Relaxed structures from a DFT study of SiH3CH3 adsorbed on Si-terminated TaSi2(10-12) precovered with 7.9 CH3 per nm²

They can include metastable forms and reference structures, such as a clean host or a free molecule. Learned potentials proposed many of the starting structures, and made any amorphous part.

A slab (C13H42Si61Ta27), relaxed in rev-vdW-DF2 with the first 45 atoms held:
143
Lattice="14.3049 0 0 -4.6427 10.6756 0 0 0 27.5" pbc="T T F"
Si 10.787 1.638 6
Si 6.519 2.264 6.038
Si -0.298 5.197 6
Si 9.74 5.822 6.038
Si 2.923 8.755 6
Si -1.344 9.381 6.038
Si 13.721 0.529 6.488
Si 2.636 4.087 6.488
Si 5.857 7.646 6.488
Ta 8.317 0.564 6.88
Si 4.068 1.101 6.86
Ta 11.538 4.123 6.88
Si 7.289 4.66 6.86
Ta 0.454 7.681 6.88
Si 10.509 8.218 6.86
Ta 0.257 3.004 7.31
Ta 3.478 6.563 7.31
Ta 6.698 10.121 7.31
Ta 1.67 0.107 7.74
Ta 4.891 3.665 7.74
Ta 8.112 7.224 7.74
Si 9.069 3.049 7.759
Si -2.015 6.607 7.759
Si 1.205 10.166 7.759
Si 12.182 1.921 8.132
Si 1.098 5.48 8.132
Si 4.319 9.038 8.132
Si 6.761 2.045 8.581
Si 2.493 2.671 8.62
Si 9.981 5.604 8.581
Si 5.714 6.229 8.62
Si -1.103 9.162 8.581
Si 8.935 9.788 8.62
Si 9.695 0.936 9.069
Si -1.389 4.494 9.069
Si 1.831 8.053 9.069
Si 0.042 1.508 9.442
Si 3.263 5.067 9.442
Si 6.483 8.625 9.442
Ta 4.291 0.971 9.461
Ta 7.512 4.53 9.461
Ta 10.733 8.088 9.461
Ta 10.536 3.411 9.891
Ta -0.548 6.97 9.891
Ta 2.672 10.528 9.891
Ta 11.946 0.511 10.28
Si 5.036 3.439 10.289
Si 8.279 7.026 10.311
Ta 4.094 7.61 10.319
Si -2.803 10.574 10.345
Ta 0.864 4.113 10.353
Si 11.361 5.885 10.648
Si 8.175 2.315 10.657
Si 0.299 9.423 10.696
Si 2.704 2.455 11.146
Si 4.917 10.211 11.126
Si 1.723 6.665 11.164
Si 12.804 3.044 11.296
Si 5.919 6.017 11.275
Si 9.155 9.597 11.281
Si 5.634 1.353 11.733
Si 8.847 4.947 11.79
Si -2.215 8.53 11.815
Ta 6.726 8.563 11.939
Ta 3.544 4.898 11.973
Si -0.887 5.493 12.027
Ta 0.326 1.363 12.051
Si 10.325 1.942 12.127
Si 2.479 8.988 12.14
Ta 6.547 3.754 12.301
Ta 9.783 7.327 12.373
Ta 3.307 0.279 12.457
Ta 7.922 0.831 12.739
Ta 11.101 4.468 12.737
Ta 0.085 7.943 12.849
Si 11.981 0.378 12.919
Si 4.445 7.738 12.907
Si 1.177 5.302 13.077
Si 7.412 6.372 13.258
Si 4.188 2.715 13.357
Si -3.655 9.918 13.447
Si 8.812 3.125 13.615
Si 1 10.296 13.561
Si 1.682 3.016 13.708
Si -2.282 6.716 13.724
Si 5.225 9.968 13.772
H 4.217 5.295 13.919
H -1.294 4.113 14.226
C 4.047 6.389 14.19
Si 13.4 1.633 14.359
H -0.843 7.708 14.407
H 9.337 7.677 14.37
H 11.444 3.129 14.471
H 3.052 6.503 14.626
C 9.545 8.781 14.577
H 3.244 0.235 14.691
H 8.534 9.198 14.682
H 7.653 0.929 14.801
C 12.513 3.283 14.766
C -2.315 10.28 14.84
C 6.72 0.286 15.004
H 4.788 6.487 14.999
C 4.928 3 15.136
H 6.032 3.013 15.134
C 7.245 6.138 15.167
H -1.954 9.364 15.316
Si 0.933 7.806 15.444
C 9.105 3.349 15.511
H 4.585 3.968 15.526
H 6.603 5.303 15.48
H 1.734 0.2 15.55
C 1.759 3.211 15.631
H 8.245 5.966 15.589
C -2.451 6.497 15.639
H 6.853 7.068 15.606
H 2.407 8.078 15.647
H 10.038 8.708 15.558
H 2.473 10.107 15.568
H 6.143 0.933 15.67
C 5.458 9.685 15.659
H 4.598 2.223 15.843
H 9.723 2.499 15.845
H 12.49 3.558 15.832
H 9.61 4.277 15.809
H 2.43 4.043 15.886
H 10.983 5.87 15.882
H 6.451 9.272 15.892
H 8.143 3.297 16.045
H 0.764 3.474 16.021
H -1.544 6.023 16.045
H 0.8 6.403 15.992
H 4.691 8.994 16.048
C 13.493 0.911 16.127
H 2.112 2.304 16.146
H -2.578 7.46 16.154
H 5.348 10.641 16.196
H 9.325 10.609 16.242
H 12.463 0.837 16.514
H 0.05 9.916 16.605
H -0.277 1.628 16.768
C 0.152 8.848 16.844
H -0.841 8.471 17.125
H 0.802 8.757 17.728

A slab (C13H42Si61Ta27), relaxed in rev-vdW-DF2 with the first 45 atoms held:
143
Lattice="14.3049 0 0 -4.6427 10.6756 0 0 0 27.5" pbc="T T F"
Si 10.787 1.638 6
Si 6.519 2.264 6.038
Si -0.298 5.197 6
Si 9.74 5.822 6.038
Si 2.923 8.755 6
Si -1.344 9.381 6.038
Si 13.721 0.529 6.488
Si 2.636 4.087 6.488
Si 5.857 7.646 6.488
Ta 8.317 0.564 6.88
Si 4.068 1.101 6.86
Ta 11.538 4.123 6.88
Si 7.289 4.66 6.86
Ta 0.454 7.681 6.88
Si 10.509 8.218 6.86
Ta 0.257 3.004 7.31
Ta 3.478 6.563 7.31
Ta 6.698 10.121 7.31
Ta 1.67 0.107 7.74
Ta 4.891 3.665 7.74
Ta 8.112 7.224 7.74
Si 9.069 3.049 7.759
Si -2.015 6.607 7.759
Si 1.205 10.166 7.759
Si 12.182 1.921 8.132
Si 1.098 5.48 8.132
Si 4.319 9.038 8.132
Si 6.761 2.045 8.581
Si 2.493 2.671 8.62
Si 9.981 5.604 8.581
Si 5.714 6.229 8.62
Si -1.103 9.162 8.581
Si 8.935 9.788 8.62
Si 9.695 0.936 9.069
Si -1.389 4.494 9.069
Si 1.831 8.053 9.069
Si 0.042 1.508 9.442
Si 3.263 5.067 9.442
Si 6.483 8.625 9.442
Ta 4.291 0.971 9.461
Ta 7.512 4.53 9.461
Ta 10.733 8.088 9.461
Ta 10.536 3.411 9.891
Ta -0.548 6.97 9.891
Ta 2.672 10.528 9.891
Ta 4.065 7.623 10.239
Ta 11.969 0.521 10.349
Si 5.059 3.486 10.299
Ta 0.877 4.085 10.312
Si 8.276 7.026 10.322
Si -2.824 10.563 10.299
Si 8.177 2.332 10.668
Si 11.413 5.885 10.668
Si 0.327 9.419 10.688
Si 4.921 10.196 11.115
Si 12.785 3.061 11.241
Si 5.913 6.036 11.244
Si 1.677 6.652 11.162
Si 2.689 2.498 11.274
Si 9.086 9.589 11.44
Si 5.673 1.415 11.713
Si 8.845 4.95 11.763
Si -2.204 8.498 11.785
Ta 3.493 5 11.941
Ta 0.332 1.413 11.975
Ta 6.657 8.496 11.964
Si 10.345 1.855 12.173
Si -0.741 5.515 12.164
Si 2.519 9.033 12.158
Ta 3.338 0.256 12.296
Ta 6.545 3.807 12.359
Ta 9.812 7.292 12.382
Ta 7.928 0.846 12.728
Ta 11.124 4.451 12.722
Si 4.283 7.439 12.808
Si 1.138 4.154 12.935
Ta 0.111 8.044 12.921
Si 12.015 0.156 13.138
Si 4.185 2.811 13.218
Si -3.615 9.955 13.289
Si 7.437 6.433 13.382
Si 0.971 10.41 13.547
Si 8.871 3.136 13.602
Si -2.223 6.718 13.703
Si 4.964 9.696 13.69
Si 2.078 6.416 13.791
H 11.75 2.739 14.169
Si -0.057 2.567 14.287
H 6.096 4.227 14.374
H -1.727 4.389 14.419
H -0.875 8.095 14.465
C 6.456 5.282 14.609
H 9.659 7.605 14.563
C 12.532 3.316 14.707
H 7.677 0.954 14.78
C 8.779 6.942 14.755
H 5.516 5.791 14.872
C 6.591 0.617 14.951
C 12.217 0.259 15.061
C 3.841 2.591 15.094
C -3.546 9.741 15.182
H 6.082 1.517 15.307
H 2.929 3.146 15.33
H 13.173 0.662 15.399
H 3.705 1.547 15.404
H 3.547 5.197 15.378
H 9.15 6.123 15.38
H 8.116 7.592 15.353
H -2.714 9.072 15.428
H 7.504 9.899 15.425
H 11.399 0.831 15.523
C 9.117 3.259 15.516
H 7.068 5.138 15.51
C 2.697 5.874 15.529
H 1.309 0.038 15.64
C -2.31 6.383 15.605
Si 0.593 8.315 15.594
C 4.935 9.262 15.565
H 9.841 9.342 15.632
H 4.657 3.029 15.691
H 9.767 2.423 15.817
H 12.267 3.299 15.775
H 11.201 5.659 15.836
H 5.722 8.536 15.823
H 3.959 8.815 15.804
H 2.09 10.583 15.778
H 9.578 4.188 15.88
H 2.031 8.615 15.916
H 8.149 3.132 16.026
H -1.354 5.971 15.956
C 0.613 2.451 16.079
H 1.919 5.346 16.098
H 3.036 6.729 16.131
H 1.572 1.943 16.21
H -2.514 7.291 16.189
H 5.057 10.157 16.195
H -0.699 10.446 16.172
H 0.388 7.011 16.302
H 0.709 3.474 16.48
H -0.135 1.935 16.703
C -0.364 9.542 16.697
H -1.252 9.06 17.131
H 0.287 9.85 17.53

A slab (C13H42Si61Ta27), relaxed in rev-vdW-DF2 with the first 45 atoms held:
143
Lattice="14.3049 0 0 -4.6427 10.6756 0 0 0 27.5" pbc="T T F"
Si 10.787 1.638 6
Si 6.519 2.264 6.038
Si -0.298 5.197 6
Si 9.74 5.822 6.038
Si 2.923 8.755 6
Si -1.344 9.381 6.038
Si 13.721 0.529 6.488
Si 2.636 4.087 6.488
Si 5.857 7.646 6.488
Ta 8.317 0.564 6.88
Si 4.068 1.101 6.86
Ta 11.538 4.123 6.88
Si 7.289 4.66 6.86
Ta 0.454 7.681 6.88
Si 10.509 8.218 6.86
Ta 0.257 3.004 7.31
Ta 3.478 6.563 7.31
Ta 6.698 10.121 7.31
Ta 1.67 0.107 7.74
Ta 4.891 3.665 7.74
Ta 8.112 7.224 7.74
Si 9.069 3.049 7.759
Si -2.015 6.607 7.759
Si 1.205 10.166 7.759
Si 12.182 1.921 8.132
Si 1.098 5.48 8.132
Si 4.319 9.038 8.132
Si 6.761 2.045 8.581
Si 2.493 2.671 8.62
Si 9.981 5.604 8.581
Si 5.714 6.229 8.62
Si -1.103 9.162 8.581
Si 8.935 9.788 8.62
Si 9.695 0.936 9.069
Si -1.389 4.494 9.069
Si 1.831 8.053 9.069
Si 0.042 1.508 9.442
Si 3.263 5.067 9.442
Si 6.483 8.625 9.442
Ta 4.291 0.971 9.461
Ta 7.512 4.53 9.461
Ta 10.733 8.088 9.461
Ta 10.536 3.411 9.891
Ta -0.548 6.97 9.891
Ta 2.672 10.528 9.891
Ta 11.973 0.521 10.349
Si 5.049 3.469 10.293
Ta 0.879 4.088 10.315
Si 8.307 7.035 10.333
Ta 4.073 7.63 10.25
Si -2.826 10.554 10.304
Si 8.173 2.331 10.664
Si 11.407 5.896 10.684
Si 0.324 9.417 10.689
Si 4.913 10.214 11.121
Si 12.788 3.067 11.239
Si 5.889 6.016 11.2
Si 1.678 6.653 11.165
Si 2.686 2.495 11.28
Si 9.085 9.571 11.464
Si 5.667 1.411 11.709
Si 8.859 4.932 11.768
Si -2.231 8.488 11.844
Ta 3.493 4.997 11.942
Ta 0.328 1.408 11.97
Ta 6.632 8.524 11.958
Si 10.345 1.86 12.17
Si -0.738 5.518 12.159
Si 2.516 9.04 12.156
Ta 3.341 0.253 12.298
Ta 6.538 3.805 12.339
Ta 9.77 7.274 12.521
Ta 7.921 0.86 12.731
Ta 11.129 4.448 12.725
Si 4.277 7.456 12.819
Si 1.14 4.155 12.938
Ta 0.121 8.047 12.922
Si 12.003 0.172 13.126
Si 7.302 6.34 13.143
Si 4.194 2.816 13.22
Si -3.597 9.977 13.313
Si 0.98 10.415 13.547
Si 8.872 3.133 13.589
Si -2.199 6.695 13.73
Si 4.962 9.719 13.697
Si 2.096 6.42 13.797
H 11.759 2.694 14.167
Si -0.044 2.561 14.289
H -1.738 4.361 14.38
H 6.28 4.253 14.461
H -0.791 8.14 14.508
C 6.591 5.339 14.621
C 12.532 3.292 14.69
H 7.682 0.996 14.769
C 9.289 7.327 14.81
C 6.602 0.632 14.945
C 12.243 0.243 15.043
H 5.666 5.825 14.965
H 8.413 7.962 15.027
C 3.836 2.575 15.09
H 9.068 6.333 15.229
C -3.299 9.905 15.189
H 6.08 1.523 15.307
H 2.917 3.119 15.324
H 3.602 5.204 15.344
H 13.188 0.679 15.369
H 3.712 1.528 15.393
H 7.316 5.288 15.444
H 10.109 7.709 15.422
H -2.665 9.049 15.442
H 7.579 9.875 15.39
H 1.881 0.142 15.474
H 11.413 0.777 15.529
C 9.151 3.351 15.486
C 2.736 5.855 15.521
C -2.144 6.346 15.625
Si 0.652 8.318 15.603
C 4.974 9.269 15.568
H 4.644 3.02 15.694
H 9.863 2.577 15.81
H 12.272 3.303 15.759
H 9.55 4.33 15.79
H 2.103 8.62 15.85
H 5.794 8.572 15.804
H 4.02 8.783 15.816
H -4.223 9.846 15.779
H 2.123 10.6 15.768
H 11.314 5.712 15.924
H -1.206 5.825 15.865
H 8.203 3.184 16.023
C 0.595 2.463 16.093
H 1.976 5.293 16.082
H 3.06 6.703 16.141
H -2.174 7.255 16.24
H 5.072 10.163 16.203
H 1.556 1.969 16.254
H 0.474 7.012 16.311
H -0.379 10.538 16.37
H 0.664 3.491 16.488
H -0.159 1.94 16.702
C -0.23 9.53 16.778
H -1.21 9.149 17.093
H 0.398 9.617 17.679

A slab (C13H42Si61Ta27), relaxed in rev-vdW-DF2 with the first 45 atoms held:
143
Lattice="14.3049 0 0 -4.6427 10.6756 0 0 0 27.5" pbc="T T F"
Si 10.787 1.638 6
Si 6.519 2.264 6.038
Si -0.298 5.197 6
Si 9.74 5.822 6.038
Si 2.923 8.755 6
Si -1.344 9.381 6.038
Si 13.721 0.529 6.488
Si 2.636 4.087 6.488
Si 5.857 7.646 6.488
Ta 8.317 0.564 6.88
Si 4.068 1.101 6.86
Ta 11.538 4.123 6.88
Si 7.289 4.66 6.86
Ta 0.454 7.681 6.88
Si 10.509 8.218 6.86
Ta 0.257 3.004 7.31
Ta 3.478 6.563 7.31
Ta 6.698 10.121 7.31
Ta 1.67 0.107 7.74
Ta 4.891 3.665 7.74
Ta 8.112 7.224 7.74
Si 9.069 3.049 7.759
Si -2.015 6.607 7.759
Si 1.205 10.166 7.759
Si 12.182 1.921 8.132
Si 1.098 5.48 8.132
Si 4.319 9.038 8.132
Si 6.761 2.045 8.581
Si 2.493 2.671 8.62
Si 9.981 5.604 8.581
Si 5.714 6.229 8.62
Si -1.103 9.162 8.581
Si 8.935 9.788 8.62
Si 9.695 0.936 9.069
Si -1.389 4.494 9.069
Si 1.831 8.053 9.069
Si 0.042 1.508 9.442
Si 3.263 5.067 9.442
Si 6.483 8.625 9.442
Ta 4.291 0.971 9.461
Ta 7.512 4.53 9.461
Ta 10.733 8.088 9.461
Ta 10.536 3.411 9.891
Ta -0.548 6.97 9.891
Ta 2.672 10.528 9.891
Si 5.064 3.464 10.305
Ta 0.874 4.09 10.272
Si 8.275 7.016 10.316
Ta 4.065 7.618 10.251
Si -2.825 10.556 10.322
Ta 11.97 0.535 10.394
Si 8.145 2.332 10.668
Si 11.405 5.871 10.715
Si 0.3 9.417 10.696
Si 12.807 3.131 11.099
Si 1.684 6.645 11.134
Si 2.706 2.468 11.211
Si 5.917 6.026 11.25
Si 4.947 10.208 11.164
Si 9.09 9.603 11.406
Si 5.67 1.395 11.729
Si 8.854 4.936 11.799
Ta 0.319 1.471 11.945
Ta 3.479 4.968 11.947
Si -2.225 8.481 11.924
Ta 6.666 8.454 11.979
Si 10.272 1.874 12.051
Si -0.713 5.509 12.215
Si 2.526 8.991 12.199
Ta 3.329 0.269 12.359
Ta 6.53 3.799 12.403
Ta 9.745 7.312 12.398
Ta 7.931 0.835 12.756
Si 1.149 4.004 12.832
Ta 11.207 4.322 12.794
Si 4.269 7.329 12.829
Ta 0.123 7.996 12.906
Si 12.323 1.232 13.157
Si 4.143 2.784 13.175
Si -3.657 10.021 13.318
Si 7.412 6.42 13.411
Si 8.848 3.119 13.543
Si 0.988 10.367 13.503
Si 1.99 6.311 13.728
Si 4.763 9.523 13.72
Si -2.261 6.677 13.753
Si -0.871 3.278 13.894
H 6.03 4.241 14.423
H 3.088 0.784 14.559
H 9.6 7.689 14.569
C 3.369 1.873 14.688
C 6.445 5.277 14.656
C 11.961 0.417 14.849
C 8.716 7.032 14.778
H 7.374 9.995 14.769
H 7.613 0.872 14.851
H 10.829 4.326 14.896
H 5.526 5.811 14.949
C 6.538 0.492 14.992
H 2.428 2.374 14.96
C 9.882 3.701 15.048
H 10.958 0.679 15.214
C 0.266 8.145 15.224
C -3.745 9.935 15.233
H 8.046 7.704 15.34
H 6.008 1.364 15.392
H 9.084 6.247 15.446
H 4.053 1.87 15.55
H 3.182 5.069 15.543
H 7.077 5.104 15.539
C 2.415 5.858 15.543
H 0.992 0.285 15.619
H 12.712 0.747 15.581
H 10.233 2.81 15.589
H 1.236 8.505 15.6
H -0.502 8.853 15.578
C 4.714 9.091 15.605
H -2.903 9.345 15.624
H 9.627 9.51 15.627
H 9.288 4.323 15.731
C -2.334 6.631 15.676
H 0.086 7.194 15.741
C -0.528 3.167 15.776
H 2.027 10.413 15.78
H 5.47 8.329 15.853
H 3.725 8.689 15.871
H 0.195 2.376 16.022
H -1.596 5.888 16.016
H 10.983 6.296 16.017
H -0.109 4.123 16.124
H 1.531 5.489 16.085
H 2.801 6.728 16.094
H -2.099 7.577 16.177
H 4.896 9.98 16.228
H 12.85 2.981 16.341
H -0.565 10.541 17.062
H 2.024 9.182 18.039
C -0.332 10.669 18.129
H 4.837 0.952 18.255
H 0.012 7.937 18.58
H 3.36 0.054 18.679
Si 0.715 9.241 18.759
H 1.004 9.425 20.214

A slab (C13H42Si61Ta27), relaxed in rev-vdW-DF2 with the first 45 atoms held:
143
Lattice="14.3049 0 0 -4.6427 10.6756 0 0 0 27.5" pbc="T T F"
Si 10.787 1.638 6
Si 6.519 2.264 6.038
Si -0.298 5.197 6
Si 9.74 5.822 6.038
Si 2.923 8.755 6
Si -1.344 9.381 6.038
Si 13.721 0.529 6.488
Si 2.636 4.087 6.488
Si 5.857 7.646 6.488
Ta 8.317 0.564 6.88
Si 4.068 1.101 6.86
Ta 11.538 4.123 6.88
Si 7.289 4.66 6.86
Ta 0.454 7.681 6.88
Si 10.509 8.218 6.86
Ta 0.257 3.004 7.31
Ta 3.478 6.563 7.31
Ta 6.698 10.121 7.31
Ta 1.67 0.107 7.74
Ta 4.891 3.665 7.74
Ta 8.112 7.224 7.74
Si 9.069 3.049 7.759
Si -2.015 6.607 7.759
Si 1.205 10.166 7.759
Si 12.182 1.921 8.132
Si 1.098 5.48 8.132
Si 4.319 9.038 8.132
Si 6.761 2.045 8.581
Si 2.493 2.671 8.62
Si 9.981 5.604 8.581
Si 5.714 6.229 8.62
Si -1.103 9.162 8.581
Si 8.935 9.788 8.62
Si 9.695 0.936 9.069
Si -1.389 4.494 9.069
Si 1.831 8.053 9.069
Si 0.042 1.508 9.442
Si 3.263 5.067 9.442
Si 6.483 8.625 9.442
Ta 4.291 0.971 9.461
Ta 7.512 4.53 9.461
Ta 10.733 8.088 9.461
Ta 10.536 3.411 9.891
Ta -0.548 6.97 9.891
Ta 2.672 10.528 9.891
Si 5.067 3.479 10.304
Ta 0.876 4.092 10.277
Si 8.273 7.017 10.314
Ta 4.065 7.619 10.252
Si -2.834 10.553 10.297
Ta 11.968 0.532 10.394
Si 8.146 2.328 10.667
Si 11.407 5.868 10.714
Si 0.314 9.411 10.69
Si 12.812 3.126 11.097
Si 1.681 6.645 11.137
Si 2.713 2.486 11.238
Si 5.917 6.029 11.243
Si 4.941 10.209 11.169
Si 9.087 9.604 11.413
Si 5.672 1.4 11.728
Si 8.859 4.936 11.791
Ta 3.49 4.978 11.943
Si -2.23 8.464 11.913
Ta 0.347 1.471 11.956
Ta 6.663 8.457 11.98
Si 10.275 1.871 12.057
Si -0.712 5.514 12.218
Si 2.515 9.003 12.212
Ta 3.322 0.25 12.291
Ta 6.532 3.805 12.392
Ta 9.74 7.31 12.393
Ta 7.924 0.84 12.766
Si 1.155 4.019 12.842
Ta 11.211 4.321 12.793
Si 4.267 7.342 12.831
Ta 0.116 8.007 12.911
Si 12.34 1.204 13.144
Si 4.134 2.787 13.235
Si -3.631 10.008 13.308
Si 7.4 6.405 13.395
Si 8.851 3.126 13.54
Si 0.942 10.394 13.51
Si 2.001 6.335 13.727
Si 4.761 9.537 13.725
Si -2.272 6.68 13.752
Si -0.871 3.269 13.89
H 6.03 4.221 14.407
H 9.576 7.706 14.546
C 6.443 5.256 14.647
H 7.427 9.944 14.733
C 12.023 0.365 14.834
C 8.702 7.036 14.759
H 7.58 0.893 14.861
H 10.833 4.327 14.896
C 6.501 0.526 14.99
C 9.882 3.707 15.047
H 5.527 5.787 14.952
C 3.586 2.417 15.053
H 11.036 0.628 15.244
H 2.55 2.767 15.176
C 0.269 8.166 15.235
C -3.61 9.952 15.225
H 3.62 1.351 15.323
H 8.017 7.705 15.306
H 5.967 1.4 15.38
H 9.077 6.266 15.44
H 12.803 0.68 15.542
H 7.082 5.082 15.524
C 2.425 5.904 15.546
H -2.608 9.622 15.544
H 0.894 0.307 15.584
H 10.227 2.814 15.589
H 3.263 5.194 15.563
H 1.246 8.516 15.603
H -0.484 8.883 15.607
C 4.714 9.102 15.61
H 9.291 4.333 15.729
C -2.358 6.668 15.672
H 0.086 7.215 15.748
H 9.948 9.309 15.71
H 4.223 2.974 15.762
C -0.536 3.159 15.773
H 1.968 10.445 15.781
H 5.446 8.316 15.856
H 3.714 8.73 15.878
H 0.24 2.418 16.019
H -1.595 5.964 16.037
H 10.97 6.301 16.012
H -0.186 4.141 16.129
H 1.568 5.444 16.06
H 2.712 6.802 16.112
H -2.171 7.637 16.147
H 4.925 9.986 16.231
H 12.853 2.909 16.329
H 7.965 9.363 17.228
H 6.696 6.601 17.635
H 9.065 6.618 18.118
C 7.775 9.085 18.274
Si 7.75 7.222 18.496
H 6.809 9.523 18.567
H 8.561 9.541 18.894
H 7.461 6.862 19.916

A slab (C13H42Si61Ta27), relaxed in rev-vdW-DF2 with the first 45 atoms held:
143
Lattice="14.3049 0 0 -4.6427 10.6756 0 0 0 27.5" pbc="T T F"
Si 10.787 1.638 6
Si 6.519 2.264 6.038
Si -0.298 5.197 6
Si 9.74 5.822 6.038
Si 2.923 8.755 6
Si -1.344 9.381 6.038
Si 13.721 0.529 6.488
Si 2.636 4.087 6.488
Si 5.857 7.646 6.488
Ta 8.317 0.564 6.88
Si 4.068 1.101 6.86
Ta 11.538 4.123 6.88
Si 7.289 4.66 6.86
Ta 0.454 7.681 6.88
Si 10.509 8.218 6.86
Ta 0.257 3.004 7.31
Ta 3.478 6.563 7.31
Ta 6.698 10.121 7.31
Ta 1.67 0.107 7.74
Ta 4.891 3.665 7.74
Ta 8.112 7.224 7.74
Si 9.069 3.049 7.759
Si -2.015 6.607 7.759
Si 1.205 10.166 7.759
Si 12.182 1.921 8.132
Si 1.098 5.48 8.132
Si 4.319 9.038 8.132
Si 6.761 2.045 8.581
Si 2.493 2.671 8.62
Si 9.981 5.604 8.581
Si 5.714 6.229 8.62
Si -1.103 9.162 8.581
Si 8.935 9.788 8.62
Si 9.695 0.936 9.069
Si -1.389 4.494 9.069
Si 1.831 8.053 9.069
Si 0.042 1.508 9.442
Si 3.263 5.067 9.442
Si 6.483 8.625 9.442
Ta 4.291 0.971 9.461
Ta 7.512 4.53 9.461
Ta 10.733 8.088 9.461
Ta 10.536 3.411 9.891
Ta -0.548 6.97 9.891
Ta 2.672 10.528 9.891
Ta 4.081 7.629 10.247
Ta 11.966 0.513 10.348
Si 5.049 3.459 10.3
Ta 0.876 4.081 10.313
Si 8.308 7.033 10.335
Si -2.833 10.565 10.302
Si 8.169 2.322 10.677
Si 11.394 5.889 10.678
Si 0.318 9.432 10.671
Si 1.698 6.655 11.124
Si 4.908 10.214 11.126
Si 5.898 6.016 11.203
Si 2.684 2.495 11.292
Si 12.777 3.057 11.254
Si 9.093 9.582 11.456
Si 5.65 1.392 11.754
Si 8.861 4.932 11.798
Si -2.257 8.499 11.822
Ta 0.32 1.411 11.979
Ta 3.503 4.998 11.952
Ta 6.64 8.532 11.966
Si -0.721 5.464 12.079
Si 10.354 1.881 12.184
Si 2.497 9.011 12.156
Ta 3.32 0.245 12.31
Ta 6.535 3.8 12.345
Ta 9.739 7.296 12.545
Ta 7.91 0.836 12.755
Ta 11.14 4.446 12.755
Si 4.289 7.441 12.818
Ta 0.101 7.978 12.772
Si 1.173 4.183 12.941
Si 12.023 0.203 13.127
Si 4.191 2.819 13.247
Si 7.289 6.345 13.16
Si -3.622 9.986 13.343
Si -2.176 6.721 13.516
Si 0.943 10.314 13.548
Si 8.841 3.116 13.598
Si 4.938 9.692 13.701
Si 2.095 6.51 13.754
H 11.762 2.909 14.156
Si -0.042 2.642 14.283
H 6.3 4.269 14.492
C 6.567 5.362 14.644
H -1.728 4.504 14.71
H 7.608 0.877 14.843
C 12.561 3.401 14.777
C 9.415 7.251 14.861
H -0.267 7.947 14.922
C 6.582 0.388 15.013
H 5.619 5.827 14.957
C -1.134 7.213 15.05
C 12.168 0.31 15.053
C 3.975 2.654 15.152
H 9.124 6.254 15.227
H 8.61 7.944 15.166
C -3.426 9.964 15.242
H 13.073 0.801 15.419
H 7.54 9.946 15.413
H 1.584 0.277 15.536
H 11.288 0.805 15.488
H 6.012 1.166 15.531
H 3.69 1.651 15.497
H 3.213 3.377 15.471
C 9.206 3.406 15.471
H 7.278 5.35 15.482
H -0.675 6.311 15.479
H 10.302 7.518 15.452
H 4.918 2.937 15.647
C 2.385 6.198 15.628
H -2.684 9.223 15.554
C 4.917 9.219 15.571
H 9.72 4.347 15.719
H 2.174 10.244 15.71
H 9.836 2.572 15.814
H 12.272 3.163 15.813
H 3.338 5.684 15.824
H -1.746 7.699 15.821
H 5.742 8.531 15.814
H 3.971 8.705 15.799
H 9.944 9.76 15.778
H 8.262 3.372 16.039
H 1.571 5.585 16.046
C 0.667 2.544 16.062
H 1.694 2.186 16.151
H 2.387 7.158 16.167
H 4.989 10.103 16.223
H 0.618 3.554 16.504
H 0.026 1.893 16.678
H -1.221 9.961 17.539
H 4.878 0.29 17.736
C -0.678 10.615 18.238
H 3.331 0.815 18.44
H 0.622 8.524 19.523
Si -0.251 9.7 19.824
H -1.485 9.206 20.502
H 0.483 10.594 20.769
